[LAK on r²SCAN geometries] amorphous Ga-Zn mixed oxide with a molar Ga-to-Zn ratio of 5:1, Zn atom (bonded to 4 O; 3.89 Å from the defect) at an O vacancy holding one H (charge -1; as H on metal; the missing O was bonded to 2 Ga and 1 Zn; nearest metals Ga at 1.4 Å, Ga at 1.8 Å, Zn at 2.8 Å, Ga at 3.2 Å and Ga at 3.3 Å) (remark: such values missed their lab check; a learned potential made the glass; metals trap two of the electrons): ⁶⁷Zn NQCC (C_Q) = 40.3 MHz
[HSE] an O vacancy with added F near the interface of monoclinic HfO2(001) on amorphous SiO2, 6.2 Å into the amorphous SiO2 from interface 1 (remark: one site in one model; includes a wider rearrangement of the stack; not checked against measurements): binding energy (positive if bound) relative to a free F atom (Fermi level at the VBM of monoclinic HfO2) = 0.47 eV, binding energy (positive if bound) relative to a free F atom (Fermi level at mid-gap of monoclinic HfO2) = 3.31 eV
[r²SCAN+rVV10] amorphous Si3N4 with NH2 and NH surface densities of 4.3 and 4.3 nm⁻², etch step (*N)3Si(NH2) + HCl(g) → (*N)3SiCl + NH3(g) (HCl replacing NH2), at the Si that starts bonded to N at 1.73, N at 1.73, N at 1.79 and N at 1.79 Å, whose 1.73 Å bond breaks, 1.16 nm² cell (remark: this method missed its lab check on barriers; a higher saddle may lie on the way; its edge-sharing tetrahedra may be unusually reactive; one patch of a glass that a learned potential made; one site of one small amorphous model; the saddle covers only a later part of the step; the surface is metastable, as it has a lower form): energy of the transition state with respect to the infinitely separated reactants = -0.14 eV
[PBEsol at r²SCAN's lattice] aluminum nitride, N_{i}, charge -1, Cs symmetry: N–N bond length at the defect = 1.498 Å
[ωB97M(2) with measured sublimation enthalpies] reaction Rh(EtCp)(chd)(g) + 7/2 N2H4(g) → Rh(s) + C6H6(g) + 7 HCN(g) + 9 H2(g), chd: 1,3-cyclohexadiene (remark: the same calculation in ωB97M-V missed its lab check): heat of reaction at 298 K (ΔH) = 5.68 eV
[rev-vdW-DF2] bare Nb(110), ordered monolayer of the carboxylic acid C9H18O2 (R-COOH → RCOO* + ½ H2, R = octyl), 3.72 molecules per nm², 2 per cell (remark: this kind of calculation missed its lab check; a carboxylate has bent over, and binds through its carbon too): monolayer thickness (top atom of the uncoated surface to top atom of the molecules, excluding H) = 8.7 Å
[DD-PBE0 on r²SCAN geometries] an extra Pt atom in amorphous Al2O3, mean over cells' lowest sites (remark: not checked against measurements; a learned potential made the glass; charge or spin leaves the guest in some cells; an electronic state is unsure): transition level ε(4+/3+) measured from the VBM = 1.03 eV
[r²SCAN] amorphous InGaZnO4, O atom (bonded to 2 In and 2 Ga; 3.30 Å from the defect) at an O vacancy with one H 2.3 Å away (charge +1; as H on metal; the missing O was bonded to 1 In, 1 Ga and 2 Zn; the metals nearest to the vacant site are Ga at 2.0 Å, Zn at 2.2 Å, Zn at 2.4 Å, In at 3.0 Å and Ga at 3.1 Å) (remark: such values missed their lab check; a learned potential made the glass; the sign means little, as η is near 1): electric quadrupole coupling constant C_Q of the O-17 nucleus = 3.13 MHz, asymmetry parameter of the nuclear quadrupole interaction = 0.94
[harmonic transition-state theory on RPBE//rev-vdW-DF2] reaction Ru(C6H6)(tmm)* → Ru(CH2C(CH)CH2)(C6H6)* + H* on Ru(0001) precovered with 10.1 H per nm², 1.59 nm² cell, tmm: trimethylenemethane (remark: the search may have missed a lower arrangement of the layer; may be too fast, as any rise to the separated fragments isn't counted; the reactant is unbound in this method, so this means little): base-10 logarithm of the forward reaction rate constant in s⁻¹ at 200 °C = 10.7, base-10 logarithm of the forward reaction rate constant in s⁻¹ at 300 °C = 11.1, base-10 logarithm of the forward reaction rate constant in s⁻¹ at 400 °C = 11.3
[r²SCAN] interstitial Cu in amorphous Ta2N, relaxed from the largest voids, mean over sites (remark: this method missed its lab check; a learned potential made the glass; an estimate, as the glass settled further at some sites; single hops understate the barrier to diffusion): solution energy at the easiest hop's saddle against bulk Cu = 1.92 eV
[LDA] antiparallel bilayer of CdI2-type ZnBr2 on GaSe in AbbA BaC stacking, sites lettered from the bottom, anions in capitals, strained to a common lattice (remark: not checked against measurements): distance from the top atomic plane of the lower layer to the bottom atomic plane of the upper layer = 3.150 Å, electrostatic potential of the top vacuum region relative to the bottom one = 84.1 mV, frequency of the shearing vibration between rigid layers = 13.5 1/cm, out-of-plane rigid-layer mode frequency = 27.3 1/cm
[r²SCAN-D4//ωB97X-D3(BJ)] gas-phase dissociation RuH(hfac)(CO)2 → RuH(hfac)(CO) + CO, hfac: hexafluoroacetylacetonato (remark: not checked against measurements): energy required to break the bond at T = 0 K = 2.61 eV
[r²SCAN] Ni substituting for Al at the Σ3 (112)[1-10] symmetric tilt grain boundary in L12 Al3Sc, 0.61 solute atoms per nm²: closest Ni-Al approach = 2.51 Å, closest Ni-Sc approach = 2.74 Å, Bader charge on the nickel solute = -1.62 e, expansion normal to the boundary relative to the clean boundary = -0.04 Å
[r²SCAN] In-doped Zn2SnO4 (P4122) with 3.12% of the Zn sites substituted (7.7×10²⁰ cm⁻³), periodic array of neutral dopants, site beside 6 O, at the undoped r2SCAN lattice, site symmetry 2, no spin-orbit coupling (remark: the same calculation in HSE06 missed its lab check; another form is close in energy, and other methods may prefer it): E_F − E_VBM = 2.927 eV, upward shift of the absorption onset energy = 0.917 eV, m*_e,opt = 0.398 m0, unscreened free-carrier plasma energy = 1.63 eV
[G0W0@ωB97X-D3(BJ)//ωB97X-D3(BJ)] gaseous CrO2(OiPr)2, name: diisopropoxodioxochromium (remark: not checked against measurements): vertical ionization energy from occupied level 1 (counted from the HOMO, degenerate levels as one) = 10.4 eV, vertical ionization energy from occupied level 2 (counted from the HOMO, degenerate levels as one) = 11.1 eV, vertical ionization energy from occupied level 3 (counted from the HOMO, degenerate levels as one) = 11.4 eV, vertical ionization energy from occupied level 4 (counted from the HOMO, degenerate levels as one) = 11.5 eV, vertical ionization energy from occupied level 5 (counted from the HOMO, degenerate levels as one) = 12.8 eV, vertical ionization energy from occupied level 6 (counted from the HOMO, degenerate levels as one) = 13.0 eV
[r²SCAN] monoclinic hafnium oxide (#14), Cu_{i}–Mg_{Hf} pair, charge +1 (remark: such values missed their lab check, which had only other elements): initial-state Hf 4f core-level shift ΔE_B with respect to the perfect crystal for the atom at 3.1 Å from the defect centre = 0.28 eV, initial-state Hf 4f core-level shift ΔE_B with respect to the perfect crystal for the atom at 3.4 Å from the defect centre = 0.44 eV, initial-state Hf 4f core-level shift ΔE_B with respect to the perfect crystal for the atom at 3.9 Å from the defect centre = 0.44 eV, initial-state Hf 4f core-level shift ΔE_B with respect to the perfect crystal for the atom at 4.3 Å from the defect centre = -0.02 eV
[r²SCAN-D4/SMD//B3LYP-D4] wet-chemical oxidation of the Si-C bond of Si(OH)2F-CH3 (low-k organosilicate cluster model) by aqueous HO2⁻, 3 further explicit waters, etchant at 1 mol/L, multistep oxidation (remark: this method missed its lab check): Gibbs free energy of association of the separated reactants into the reactant complex at 25 °C = -21.6 kJ/mol, activation free energy from the separated reactants to the first transition state (Si–O bond formation) at 25 °C = 12.6 kJ/mol, ΔG(INT) vs. separated reactants (adduct, 25 °C) = -8.2 kJ/mol, Gibbs energy of TS II relative to the separated reactants, C–O bond formation, Si–C bond cleavage, O–O bond cleavage and H transfer, 25 °C = 45.6 kJ/mol, relative free energy of the product complex (PC) at 25 °C, with the sum of the isolated reactants set to zero = -342.5 kJ/mol
[transition-state theory on r²SCAN+rVV10] θ-TaN(0001) terminated by a full layer of NH at the sites of the next N layer, reaction N-H* + Ta(NtBu)(NEtMe)3 → N-Ta(NtBu)(NEtMe)2* + HNEtMe (first ligand exchange), 0.89 nm² cell (remark: this method missed its lab check on barriers; a higher saddle may lie on the way; crowded by its periodic images; its electronic state is in doubt): base-10 logarithm of the rate constant (s⁻¹) at 100 °C, with the adsorbed state as the initial state = -1.1, base-10 logarithm of the rate constant (s⁻¹) at 200 °C, with the adsorbed state as the initial state = 1.9, base-10 logarithm of the rate constant (s⁻¹) at 300 °C, with the adsorbed state as the initial state = 3.9, base-10 logarithm of the rate constant (s⁻¹) at 400 °C, with the adsorbed state as the initial state = 5.3
[r²SCAN + T-matrix] β-gallium oxide (#12), Be_{Ga}, tetrahedral Ga site, charge -1 (remark: not checked against measurements; the defect's scattering is probably a little low; a charged defect's resonance can depend on the cell's size; the change in the bonds probably reaches beyond the atoms calculated): lowest resonance frequency in phonon scattering from the phase shifts, including broad resonances = 4.4 THz
[transition-state theory on r²SCAN+rVV10] hydroxylated α-Al2O3(0001) (15.3 bridging OH nm⁻²), reaction O-H* + Ge2H6 → O-GeH3* + GeH4 (first ligand exchange; GeH3 = germyl), 1.37 nm² cell (remark: this method missed its lab check on barriers): log_10 k(300 °C) for barrier crossing by the adsorbed reactant (k in s⁻¹) = -2.9, log_10 k(400 °C) for barrier crossing by the adsorbed reactant (k in s⁻¹) = -0.7
[rev-vdW-DF2//r²SCAN+rVV10] (110) face of W carrying half a monolayer of O adatoms in threefold hollows with 2×1 periodicity, following adsorptive uptake of 7.1 F per nm², removal of one surface atom as WO2F2(g), 1.13 nm² cell (remark: not checked against measurements; a rebuilt layer, which a real surface needn't reach; an upper bound): energy cost of removal at the easiest site found, with any ligands abstracted from the surface = 5.03 eV
[DD-r²SCAN] tetragonal strontium titanate (#140), V_{Sr}, net spin 1 μB at charge -1 and 0 μB at charge -2 (remark: one charge is never the lowest (negative U); depends on the cell's size; may include a distortion of the host itself; from an extrapolated curve; such barriers missed their lab check, and real ones can be far lower): Marcus-theory energy barrier to electron capture, initial charge -1 = 0.69 eV, classical thermal barrier for hole capture from the 1D configuration-coordinate model, starting charge state -2 = 0.11 eV, Marcus barrier for hole capture in charge state -2 = 0.11 eV
[rev-vdW-DF2] Si on S's site in free-standing monolayer 1T-PtS2 (remark: the same atoms are lower as another defect; not checked against measurements): formation energy when neutral (from diamond-structure Si and α-S) = 1.27 eV
[r²SCAN+rVV10] α-quartz SiO2(10-10) with 7.6 vicinal silanols per nm², etch step (*O)3Si(OH) + H2O(g) → (*O)2Si(OH)2 + *OH (H2O breaking the Si-O back bond, with a neighbouring group of the surface as the proton's relay), 1.31 nm² cell: vibrational zero-point correction to ΔE‡ with respect to the pre-reaction adsorption complex = -0.07 eV, ZPE correction to E_TS (referenced to the separated reactants) = 0.03 eV, ΔE_ZPE of adsorption into the pre-reaction state = 0.11 eV, ZPE correction to the reaction energy (separated reactants → product) = 0.13 eV
[r²SCAN with half a core hole] amorphous Ga-Zn mixed oxide with a molar Ga-to-Zn ratio of 1:1, O atom (neighbours Ga at 1.86 Å (which has 4 O), Ga at 1.89 Å (4 O), Zn at 1.97 Å (4 O)), defect-free, quenched sample 8, 1 eV broadening, energy scale calibrated to ZnO's measured peak (remark: such values missed their lab check; a learned potential made the glass): onset energy of the oxygen K-edge NEXAFS spectrum at the 0.25 Mb level = 532.64 eV, centroid energy of the O K-edge absorption spectrum between 528 and 548 eV = 538.86 eV, 1st peak energy in O K-XANES (of 2 peaks) = 537.2 eV, hν at the 2nd of 2 O K-edge absorption maxima = 542.4 eV
[PW6B95-D3(BJ)//ωB97X-D3(BJ)] gas-phase formation of W(OH)4Br and HBr from W(OH)3Br2 and H2O by protonolysis (remark: the same calculation in ωB97M-V missed its lab check on activation energies; strong spin-orbit coupling is left out): enthalpy of TS 2 of 2 at 298 K relative to the separated reactants, doublet surface = -2.3 kJ/mol
[HSE06 ΔSCF on r²SCAN geometries] amorphous oxide with a metal composition of In:Ga:Zn = 1:1:2, O atom (neighbours Zn at 1.91 Å (which has 4 O), Zn at 1.96 Å (5 O), Zn at 2.03 Å (4 O), Zn at 2.05 Å (4 O); 2.58 Å from the defect) at interstitial H (charge -1; as H on metal; nearest metals Zn at 1.8 Å, Zn at 1.8 Å, Zn at 2.5 Å, Zn at 2.7 Å and In at 3.0 Å) (remark: not checked against measurements; a learned potential made the glass; usually not the lowest form at this charge; without the cell's charged background, about 0.2 eV higher per unit of positive charge): oxygen 1s core-level binding energy minus its mean value in the film without defects = -0.37 eV
[r²SCAN+rVV10] dimerized Si(100)-(2×1), θ(H) = 1 ML, one H on every dimer atom, reaction Si-H* + Ti(NMe2)4 → Si-Ti(NMe2)3* + HNMe2 (ligand exchange on a hydrogen-ended surface), 1.18 nm² cell (remark: the saddle covers only part of the step): ΔE_ZPE of the intrinsic activation barrier (adsorbed state → TS) = -0.03 eV, zero-point correction to E_TS, with the separated reactants as the zero of energy = -0.02 eV
[RPBE on r²SCAN geometries] nickel monoaluminide (#221), Re diffusing by the vacancy mechanism, on Al's site, paired with a vacancy of Al (remark: not checked against measurements; an upper bound; activation energies built on it missed their lab check): migration barrier in all three dimensions = 1.91 eV, E_saddle,max (solute hops) − E_min (solute–vacancy pair) = 1.47 eV
[r²SCAN + harmonic transition-state theory] dangling bond on a silicon atom with two Si and one O nearest neighbors, in the vicinity of the interface of the Si(001)/SiO2/Al2O3 stack, 0.5 Å into the Si from interface 1, the upper (001) face of Si against SiO2, total charge 0, reaction: Si• + H2 → Si-H + H (remark: one path at one site in one model; the released atom ends up bonded, not free; only H's modes are counted; no tunnelling; the same calculation in HSE06 missed its lab check): deuterium kinetic isotope effect (k_H/k_D) on the forward rate constant at 125 °C = 5.1, deuterium kinetic isotope effect (k_H/k_D) on the forward rate constant at 400 °C = 3.0, hydrogen-to-deuterium isotope effect on the backward reaction rate at 125 °C = 3.3, hydrogen-to-deuterium isotope effect on the backward reaction rate at 400 °C = 2.0
[r²SCAN] trinickel silicide (#221), Be diffusing by the vacancy mechanism, on Ni's site, paired with a vacancy of Ni (remark: this method missed its lab check; an upper bound): diffusion activation energy at constant vacancy concentration = 1.08 eV
[GGA-PBEsol] a single Cu adatom at a B step (with a triangular microfacet) of Ti(0001): E(step foot) − E(terrace) = -0.346 eV